Calculated properties

formula & symmetry & theory & formation energy per atom [eV per atom] \\
\hline
Rb$_6$Ba$_3$P$_4$S$_{16}$ & I$\bar{4}$c2, tetragonal & r2SCAN+rVV10 & -1.3 \\